Ni5CdO8 (space group P1)
functional: PBE+U
a: 5.921 angstrom
unit-cell edge length b: 5.934 angstrom
unit-cell parameter c: 5.943 angstrom